Σ3 (11-1)//(-1-15) asymmetric [1-10] tilt grain boundary in cubic diamond Si; HSE06 (remark: not checked against measurements; a lower structure may exist); work of separation (W_sep) 2.55 J/m²